DFT results

Task: estimate the r2SCANh result for MgAgLiSiS4 (Pc).
Answer: volume 21 Å³ per atom